Computed values

According to PBEsol, monoclinic NiZn2O3 (Cm) (remark: not the ground state) has a largest spin moment on one atom of 1.316 μB.
At the PBE level, O3-type sodium chromium oxide (-3% uniaxial strain along [1-100]) (remark: not the ground state) shows a largest spin moment on one atom of 2.697 μB.
According to r2SCAN, cubic Ni4TiGeO8 (F-43m) has a largest spin moment on one atom of 1.639 μB.
At the PBE level, rhombohedral CrAl3O6 (R3) (at 3 GPa) shows a largest spin moment on one atom of 2.376 μB.